Computed values

## COS adsorbate on a hydroxylated α-Al2O3(0001) surface with a bridging OH coverage of 15.3 per nm², non-dissociative adsorption, θ = 0.73 nm⁻²
r2SCAN+rVV10 results
closest H···S hydrogen-bonding contact, surface O-H as donor: 2.65 angstrom
maximum change in S–C bond length upon adsorption: 0.004 angstrom
maximum change in C–O bond length upon adsorption: -0.002 angstrom

## the Σ39 (111) twist grain boundary in fcc Ir
r2SCAN + Landauer transport results
remark: this method missed its lab check
resistance-area product: 0.422 fΩ m²
R̄: 44.4 %
Landauer G/A: 1.053 ×10¹⁵ S/m²

## scission of surface-bound SiH3CH3 into surface-bound CH3 and SiH3 on the Co/Si termination of CoSi(100)
harmonic transition-state theory on rev-vdW-DF2 results
remark: this method missed its lab check on barriers; it probably has a faster way to split
log10(k_f/s⁻¹) at 200 °C: 3.6
log10(k_f/s⁻¹) at 300 °C: 5.2
log10(k_f/s⁻¹) at 400 °C: 6.3
300 °C reverse rate constant per site at unit coverages, log10(k/s⁻¹): 5.0
base-10 logarithm of the reactive sticking coefficient at 300 °C: -0.9

## substitutional Zn at the Ni site of the Σ5 (310)[001] symmetric tilt grain boundary in CsCl-type NiAl, A = 0.78 nm² per solute
r²SCAN results
remark: not checked against measurements; the host has moments that may be an artifact
change in ideal work of separation per segregant atom, Rice-Wang thermodynamic model, segregant remaining at its as-fractured site (negative if embrittling): -1.10 eV
Δ(2γ_int), solute left at its as-cleaved site: -0.23 J/m2
energy to transfer the solute from a substitutional site in bulk NiAl to the free-surface site where cleavage leaves it: -1.74 eV

## Pca2₁ HfO2 with 3.12% Ba on cation sites, compensated by vacancies on 1.56% of O sites, (111) film, ε_xx = ε_yy = -1%, single SQS cell (Hf31BaO63)
r2SCAN+rVV10 results
crystal density: 10.502 g cm⁻³
effective IR-active phonon frequency: 312 cm^-1

## the gas-phase reaction GeF(OH)3 → Ge(OH)3 + F
CCSD(T)//PBE0-D3(BJ) results
ΔH_diss(298 K) of the bond: 542.8 kJ mol⁻¹

## FSG (SiOF) with 7 at.% F (modeled as Si36F8O68), one HCl molecule, most stable location in one simulation box, center-to-nearest-atom distance in undisturbed glass: 3.05 Å, shortest contact: H···O 2.02 Å
r2SCAN+rVV10 results
remark: not checked against measurements; the glass is a bond-switching model
solution energy E_sol (gas-phase reference, negative = bound): -0.41 eV
change in zero-point energy on dissolution: 0.05 eV

## isolated neutral W–Tl diatomic system, most stable electronic state found
scalar-relativistic r2SCAN results
energy of the HOMO with the atoms 1 Å apart: -4.29 eV
energy of the HOMO with the atoms 1.1 Å apart: -4.59 eV
energy of the HOMO with the atoms 1.2 Å apart: -4.32 eV
energy of the HOMO with the atoms 1.3 Å apart: -4.41 eV
energy of the HOMO with the atoms 1.4 Å apart: -4.41 eV
energy of the HOMO with the atoms 1.5 Å apart: -4.36 eV

## cleavage of the CoO–Br bond in gas-phase CoOBr
r2SCAN-D4//ωB97X-D3(BJ) results
remark: not checked against measurements
dissociation energy at 0 K: 3.69 eV

## the aqueous cleavage of the Hf-N bond of Hf(OH)3-NHHf(OH)3 (a cluster model of the oxidised surface of a nitride of Hf) by H3PO4, 3 further explicit waters, etchant at 1 mol/L, a path on which the metal first binds the new group
ωB97M-V/SMD//B3LYP-D4 results
remark: this method missed its lab check; no saddle was found, so a constrained structure stands in for it; includes the metal's uptake of water; the metal may hold too few waters; forms with a further bridge, which can be much lower, were left out
Gibbs free energy of TS2 (Hf–N bond cleavage) relative to the separated reactants at 25 °C: -136.0 kJ mol⁻¹

## gas-phase reaction HN(CH3)2 + Si(OH)(OSiH3)3 → H2O + Si(OSiH3)3(N(CH3)2), second reactant: a molecular model of a lone silanol; surface modeled: silica
ωB97X-D3(BJ) results
entropy of the singlet transition state for step 2 of 2 relative to the separated reactants at 298 K and 1 bar: -228.3 J/(mol K)
ΔZPE‡ relative to separated reactants (singlet path, step 2 of 2): 3.3 kJ mol⁻¹

## Cl-covered Si(001)-2×1, band of the Si-Cl stretch of Cl bonded to Si (mixed with the Si-Si stretch of Si bonded to three Cl and Si; one mode per cell) at the reacting site after the step SiCl2(g) + Cl* → SiCl3* (at a surface Si atom), 2.4 nm² cell
rev-vdW-DF2 results
remark: the product may have lower forms
bond length averaged over the stretching bonds: 2.063 angstrom